Calculated properties

formula	case	functional	remark	result
hydroxylated α-Al2O3(0001), with 15.3 bridging OH per nm²	reaction O-H* + (O)2Ta(NMe2)3* → (O)3Ta(NMe2)2* + HNMe2 (later ligand exchange; following O-H* + Ta(NMe2)5 → O-Ta(NMe2)4* + HNMe2 and then O-H* + O-Ta(NMe2)4* → (O)2Ta(NMe2)3* + HNMe2; the grafted Ta is bonded to two O and one OH of the surface), 1.37 nm² cell	transition-state theory on r2SCAN+rVV10	this method missed its lab check on barriers; the products lie above the transition state	log_10 of the elementary rate constant k in s⁻¹ for passage over the barrier at T = 100 °C 8.0; log_10 of the elementary rate constant k in s⁻¹ for passage over the barrier at T = 200 °C 9.0; log_10 of the elementary rate constant k in s⁻¹ for passage over the barrier at T = 300 °C 9.6; log_10 of the elementary rate constant k in s⁻¹ for passage over the barrier at T = 400 °C 10.0
α-cristobalite SiO$_2$(101) at a hydroxyl coverage of 4.9 nm⁻² (one OH per silanol Si)	reaction O-Sn(NMe2)2(OH)* + H2O → O-Sn(NMe2)(OH)2* + HNMe2 (co-reactant's ligand exchange; following O-H* + Sn(NMe2)4 → O-Sn(NMe2)3* + HNMe2 and then O-Sn(NMe2)3* + H2O → O-Sn(NMe2)2(OH)* + HNMe2; the grafted Sn is bonded to one O of the surface), cell area 1.63 nm²	transition-state theory on HSE06-D3(BJ)//r2SCAN+rVV10 with a ωB97M-V cluster correction	r2SCAN+rVV10 missed its lab check on barriers; the products lie above the transition state	log10 of the rate constant (s⁻¹) for reaction from the adsorbed state at 300 °C 8.7; log10 of the rate constant (s⁻¹) for reaction from the adsorbed state at 400 °C 9.2
β-Si3N4(0001) with 6.0 NH2 and 6.0 NH per nm²	reaction N-H* + AlMe2Cl → N-AlMe2* + HCl (first ligand exchange), 1.50 nm² cell	transition-state theory on HSE06-D3(BJ)//r2SCAN+rVV10	r2SCAN+rVV10 missed its lab check on barriers; the products lie above the transition state; the saddle may be that of another motion	log10 of the rate constant (s⁻¹) for reaction from the adsorbed state at 100 °C -10.0; log10 of the rate constant (s⁻¹) for reaction from the adsorbed state at 200 °C -5.0; log10 of the rate constant (s⁻¹) for reaction from the adsorbed state at 300 °C -1.7; log10 of the rate constant (s⁻¹) for reaction from the adsorbed state at 400 °C 0.5
bare Si(100)-p(2×2) with buckled dimers	reaction H2O → OH* + H* (dissociative adsorption), cell area 1.18 nm²	transition-state theory on r2SCAN+rVV10	this method missed its lab check on barriers; the path was followed in a higher electronic state	log10 of the rate constant (s⁻¹) for reaction from the adsorbed state at 100 °C 10.3; log10 of the rate constant (s⁻¹) for reaction from the adsorbed state at 200 °C 10.7; log10 of the rate constant (s⁻¹) for reaction from the adsorbed state at 300 °C 11.0; log10 of the rate constant (s⁻¹) for reaction from the adsorbed state at 400 °C 11.2
H-terminated Si$_{0.5}$Ge$_{0.5}$(100)-(2×1) with one H per dimer atom	reaction Si-H* + MgCp2 → Si-Mg(C5H5)* + CpH (ligand exchange on a hydrogen-ended surface), 1.22 nm² supercell	transition-state theory on r2SCAN+rVV10	not checked against measurements; one random arrangement of the alloy	log10 of the rate constant in s⁻¹ from the adsorbed state at 100 °C -3.6; log10 of the rate constant in s⁻¹ from the adsorbed state at 200 °C -0.1; log10 of the rate constant in s⁻¹ from the adsorbed state at 300 °C 2.2; log10 of the rate constant in s⁻¹ from the adsorbed state at 400 °C 3.8
germanium (100)-(2×1) surface passivated with one OH and one H per dimer, OH groups in a line on one side of the dimer row	reaction O-H* + AlMe2(OiPr) → O-AlMe(OiPr)* + CH4 (first ligand exchange), 1.28 nm² supercell	transition-state theory on ωB97M-V//r2SCAN+rVV10 with a CCSD(T) cluster correction	r2SCAN+rVV10 missed its lab check on barriers	log10 of the rate constant in s⁻¹ from the adsorbed state at 100 °C -0.7; log10 of the rate constant in s⁻¹ from the adsorbed state at 200 °C 2.3; log10 of the rate constant in s⁻¹ from the adsorbed state at 300 °C 4.2; log10 of the rate constant in s⁻¹ from the adsorbed state at 400 °C 5.6
InAs(110) clean surface	reaction WF6 → WF5* + F* (dissociative adsorption), 1.57 nm² supercell	transition-state theory on HSE06-D3(BJ)//r2SCAN+rVV10	r2SCAN+rVV10 missed its lab check on barriers	log10 of the rate constant in s⁻¹ from the adsorbed state at 300 °C 5.8; log10 of the rate constant in s⁻¹ from the adsorbed state at 400 °C 6.9